## TaAg4 [C2/m]
PBEsol results
N(E) within ~0.4 eV of E$_F$: 0.691 states/eV per atom
Hill shear modulus: 39.98 GPa
Hill Young's modulus E$_H$: 110.2 GPa
max. Γ phonon freq. (computed cell): 184.2 cm⁻¹
Poisson's ratio (Hill): 0.378
aggregate compressional wave velocity V$_P$: 4.079 km s⁻¹

## Ti$_2$CN [P$\bar{3}$m1], ordering with P$\bar{3}$m1 symmetry, 100% of pairs unlike
LDA results
N(E) within ~0.4 eV of E$_F$: 0.416 states/eV per atom

## CoNi5Te8 [F-43m]
HSE06 results
N(E) within ~0.4 eV of E$_F$: 0.427 states/eV per atom

## Os4O5 [Cmcm], on the lattice of Fe4O5
r2SCAN results
N(E) within ~0.4 eV of E$_F$: 0.654 states/eV per atom

## Ti$_3$TaAl$_2$N$_2$ (titanium tantalum aluminum nitride) [P$\bar{3}$m1], -0.5% axial strain in the [11$\bar{2}$0] direction
MS1 results
N(E) within ~0.4 eV of E$_F$: 0.359 states/eV per atom

## Nb8Sn3AuC4 [Imm2], at 1.5 GPa
r2SCAN results
N(E) within ~0.4 eV of E$_F$: 0.481 states/eV per atom

## Mg6Rh8ZnCd [Cmmm]
r2SCAN results
N(E) within ~0.4 eV of E$_F$: 0.722 states/eV per atom

## BeAg₂GeSe₄ [Ama2]
r2SCAN results
N(E) within ~0.4 eV of E$_F$: 0.383 states/eV per atom
energy difference ΔE with respect to the I$\bar{4}$ ordered configuration: 126.5 meV atom⁻¹

## Ti4NbW3Cu4 [P-1], at 10 GPa
HSE12s results
N(E) within ~0.4 eV of E$_F$: 0.502 states/eV per atom

## MnCo3Ga2 [P-3m1]
BEEF-vdW results
N(E) within ~0.4 eV of E$_F$: 0.639 states/eV per atom
largest local magnetic moment (spin contribution): 2.958 μ_B

## SnZr$_3$Se$_6$Te$_2$ [P3m1], at 4.5 GPa
LAK results
N(E) within ~0.4 eV of E$_F$: 0.191 states/eV per atom

## Li$_7$Nb$_{12}$S$_{24}$ (lithium niobium sulfide) [P$\bar{1}$]
r2SCAN results
N(E) within ~0.4 eV of E$_F$: 0.381 states/eV per atom
Hill shear modulus: 41.49 GPa
Hill Young's modulus E$_H$: 101.8 GPa
Poisson's ratio (Hill): 0.227
aggregate compressional wave velocity V$_P$: 5.295 km s⁻¹
transverse wave speed c$_T$ in a polycrystalline solid: 3.146 km s⁻¹

## Ti-Co-Cu-Al compound Ti$_4$CoCu$_8$Al$_3$ [P4/mmm], at 8 GPa
LDA results
N(E) within ~0.4 eV of E$_F$: 0.845 states/eV per atom
spin polarisation of the electronic states near the Fermi level: -11.68 %
largest local magnetic moment (spin contribution): 1.106 μ_B

## In$_4$Al$_2$N$_3$P$_3$ [P3m1]
r2SCAN results
N(E) within ~0.4 eV of E$_F$: 0.068 states/eV per atom

## Ag-In-Sn compound Ag$_8$InSn$_2$ [C2/m]
LDA results
N(E) within ~0.4 eV of E$_F$: 0.289 states/eV per atom

## B$_5$Al$_3$PSb$_7$ [Pmm2], -1.6% axial strain in the [100] direction
HSE06 results
N(E) within ~0.4 eV of E$_F$: 0.034 states/eV per atom

## AgNiF$_4$ (silver nickel fluoride) [P2$_1$/c], uudd state
PBEsol+U results
N(E) within ~0.4 eV of E$_F$: 0.393 states/eV per atom
largest local magnetic moment (spin contribution): 1.849 μ_B

## Ca$_3$Fe$_2$O$_5$Br$_2$ [I4/mmm], under biaxial strain of -4.5% in the (001) plane, other dimensions fixed
r2SCAN+D3(BJ) results
N(E) within ~0.4 eV of E$_F$: 0.216 states/eV per atom
spin polarisation of the electronic states near the Fermi level: -48.49 %
largest local magnetic moment (spin contribution): 3.605 μ_B
strain energy: 48.05 meV atom⁻¹
mean biaxial stress (tension positive): -13.29 GPa

## La-Y-Zn-Ga compound LaY$_3$Zn$_3$Ga [R3m], ordering with R3m symmetry, 50% of pairs unlike
PBEsol results
N(E) within ~0.4 eV of E$_F$: 0.849 states/eV per atom

## Hf$_3$TiTa$_4$Si$_4$ (hafnium titanium tantalum silicide) [Amm2], -2% axial strain in the [010] direction
HSE06 results
N(E) within ~0.4 eV of E$_F$: 0.349 states/eV per atom

## InAs4Al2N7 [R3m]
LDA results
N(E) within ~0.4 eV of E$_F$: 0.203 states/eV per atom

## Pd-Ag-Zn-Al compound PdAgZnAl [P4/nmm]
PBEsol results
N(E) within ~0.4 eV of E$_F$: 0.267 states/eV per atom

## Zr-Mn-Cu compound Zr$_2$MnCu [Immm]
r2SCAN-L results
N(E) within ~0.4 eV of E$_F$: 0.853 states/eV per atom

## Co-Pt-Pd compound CoPt$_2$Pd$_5$ [I4/mmm], magnetic ordering: ferromagnetic
BEEF-vdW results
N(E) within ~0.4 eV of E$_F$: 1.394 states/eV per atom
spin polarisation of the electronic states near the Fermi level: -35.96 %
largest local magnetic moment (spin contribution): 2.130 μ_B

## LaSi$_3$ (lanthanum silicide) [Pm$\bar{3}$m]
LDA results
N(E) within ~0.4 eV of E$_F$: 0.524 states/eV per atom
Hill shear modulus: 56.91 GPa
Hill Young's modulus E$_H$: 140.4 GPa
second-order elastic constant C$_{11}$: 152.2 GPa
second-order elastic constant C$_{12}$: 55.09 GPa
second-order elastic constant C$_{13}$: 58.18 GPa

## La-Fe-Ga compound LaFe$_2$Ga [P6$_3$/mmc], magnetic ordering: ferromagnetic
optB88-vdW results
N(E) within ~0.4 eV of E$_F$: 0.977 states/eV per atom
spin polarisation of the electronic states near the Fermi level: -2.36 %
largest local magnetic moment (spin contribution): 1.051 μ_B

## Ta-Ti-Pt compound TaTiPt$_{10}$ [C2/m]
AM05 results
N(E) within ~0.4 eV of E$_F$: 0.788 states/eV per atom

## Nb5Si3 [I4/mcm], -2.4% biaxial strain in the (110) plane
SOGGA results
N(E) within ~0.4 eV of E$_F$: 0.426 states/eV per atom

## Mn-Cd-Al compound MnCdAl$_2$ [I4/mmm]
PBEsol+SOC results
N(E) within ~0.4 eV of E$_F$: 0.352 states/eV per atom
largest local magnetic moment (spin contribution): 2.474 μ_B
maximum absolute m$_{orb}$ over all atomic sites: 0.021 μ_B

## Ag$_3$GeS$_4$ [Pmn2$_1$]
r2SCAN-L results
N(E) within ~0.4 eV of E$_F$: 0.626 states/eV per atom

## Zr-In-Al-Ga compound Zr$_4$In$_2$AlGa [Cmmm], biaxial ε$_∥$ = +2%, (001) plane
optB88-vdW results
N(E) within ~0.4 eV of E$_F$: 0.706 states/eV per atom

## ErPtSb [P42/mmc]
MS-PBEl results
N(E) within ~0.4 eV of E$_F$: 1.332 states/eV per atom
spin polarisation of the electronic states near the Fermi level: -68.93 %
largest local magnetic moment (spin contribution): 2.540 μ_B